Simulation summary

- KDy(CO3)2 in C2/c: PBEsol energy to lift an f electron into the empty bands, in the Hubbard-I limit 6.2 eV